Computed values

N segregated at the fcc Cu Σ5 (210)[001] symmetric tilt GB, interstitial, 3.5 solute atoms per nm²; r2SCAN (remark: the solute changed the boundary's structure); shortest N-Cu distance: 1.94 Å; Bader charge of the N solute: -1.24 e; expansion normal to the boundary, relative to the clean one: 0.20 Å